Crystal; Space group; Theory; Calculated energy band gap [eV]; experimental value
LiNbO3-type zinc metastannate; R3c; hybrid DFT (HSE06); 3.20; band gap = 3.4 eV
Sc3AsTe; P21/m; r2SCAN+rVV10; 0.00; -